DFT results

Within DD-PBE0 on r2SCAN geometries, interstitial Cu in amorphous MgAl$_{2}$O$_{4}$ (charge state +1, E$_{F}$ at midgap, averaged over the lowest-energy site of each cell) (remark: not checked against measurements; a learned potential made the glass) is found to have an E$_{sol}$ (ref. free Cu atom) of -2.34 eV.

Within PBEsol on r2SCAN geometries, Au on Ti's site in TiC (Fm-3m) (remark: not checked against measurements) is found to have a heat of solution of gold (references: bulk Au and bulk Ti) of 6.91 eV.

The Ru$_{\mathrm{W}}$ defect in tungsten mononitride (WN) (Pm-3m) (Δμ$_{i}$ ≤ 0 and vacancy E$_{f}$ ≥ 0 as the only bounds on the rich limits, no limits from other compounds) was studied in PBEsol on r2SCAN geometries (remark: not checked against measurements), where its heat of solution of bulk ruthenium at the W-rich limit equals 1.45 eV and its heat of solution of bulk ruthenium at the N-rich limit equals 0.36 eV.

The Sn$_{\mathrm{Al}}$ defect in copper dialuminide (CuAl$_{2}$) (I4/mcm) was studied in r2SCAN meta-GGA (remark: not checked against measurements), where its heat of solution of tin (references: bulk Sn and bulk Al) equals 0.70 eV.

One H2O molecule in a-SiN:H with 20 at.% H (Si$_{44}$N$_{62}$H$_{26}$ model) (most favorable site in one cell, center to nearest glass atom 2.04 Å before insertion, shortest contact after insertion 1.95 Å for O–H) was studied in PBE0-D3(BJ) on r2SCAN+rVV10 geometries (remark: not checked against measurements; the glass is a bond-switching model; for the intact gas, which may also react with the glass), where its incorporation energy relative to the isolated gas species (negative if bound) equals -0.66 eV.

an interstitial Pb atom in OSG (SiCOH) with two methyl groups per three Si atoms (charge state +1, E$_{F}$ at midgap, averaged over the lowest-energy site of each cell) was studied in HSE06 on r2SCAN geometries (remark: not checked against measurements; the glass is a bond-switching model), where its E$_{sol}$ (ref. free Pb atom) equals -0.80 eV.

The F$_{\mathrm{i}}$ defect in ditantalum nitride (Ta$_{2}$N) (P-31m) (most stable position, F coordination: 4 Ta + 3 N, F source: F$_{2}$(g)) was studied in r2SCAN+rVV10 on rescaled r2SCAN geometries (remark: not checked against measurements), where its solution energy without ZPE correction equals -0.53 eV and its solution energy with zero-point vibrational energy (ZPVE) evaluated at the r2SCAN level equals -0.47 eV.

an extra Mg atom in amorphous Ti42C17N41 (relaxed from the largest voids, mean over sites) was studied in r2SCAN meta-GGA (remark: not checked against measurements; a learned potential made the glass), where its E$_{sol}$ vs. bulk Mg equals -0.78 eV.